Simulation summary

barium thioaluminate (BaAl2S4) (Cccm) / DFT (r2SCAN) / theoretical density: 2.94 g cm⁻³ / E_hull (compound itself excluded from the hull): -44 meV per atom / cohesive energy per atom: 4.74 eV per atom
LiGaGeO4 (P4122) / r2SCAN+rVV10, averaged at 300 K / direction-averaged hole mass: 4.79 m_e
AuCuBa (P63/mmc) / r2SCAN+rVV10 / volume: 25.9 Å3/atom
VPbO3Cl (100) surface (Pnma) / HSE06, with the vacuum from r2SCAN+rVV10 / E_vac − E_VBM (HSE06): 6.87 eV / E_vac − E_CBM (HSE06, most stable face): 3.70 eV
TbScCl6 (R-3) / r2SCAN+rVV10 / volume: 25.6 Å3/atom
B-doped W Σ5(310) GB (2 dopant atoms) / VASP (PBEsol) / interfacial separation energy: 6.89 J m-2 / GB expansion: 0.463 Å
chalcopyrite lithium indium telluride / r2SCAN+rVV10 / net magnetization: 0.00 μB per atom
gallium-doped 4H-SiC with a doping concentration of 10^16.7 cm⁻³, grown at 1550 °C, an anion share of 1 and a hydrogen pressure of 10^−1 bar / VASP (PBEsol) (remark: hydrogen from H2 or its compound with the anion, whichever gives it the lower chemical potential; in holes, at the solubility limit) / log₁₀(doping limit/cm⁻³): 18.17
AgPb3Se4 (I4/mcm), (001) surface / r2SCAN+rVV10 / surface formation energy: 0.39 J m-2
F/H co-terminated diamond (111) (66.7% F, 33.3% H, ε = −1%) / DFT (PBEsol) (remark: counted from the hydrogen-terminated face) / Δ(surface stress): -1.16 N/m
Ba2LiNaH6 (Fm-3m) / DFT (r2SCAN) / volume: 13.9 Å3/atom
LaScSe3 (Pnma), no spin / r2SCAN+rVV10 / volume: 25.6 Å3/atom
SrPdAs (P63/mmc) / r2SCAN+rVV10 / volume: 23.4 Å3/atom
TlKF2 (P21/c) / r2SCAN+rVV10 / net magnetization: 0.00 μB per atom
TaO5As (P4/n), neutral O monovacancy, O-rich / DFT (r2SCAN) / formation energy: 2.59 eV
Rh3Ca4H12 (211) surface (Im-3m) / r2SCAN+rVV10 / surface formation energy: 1.20 J m-2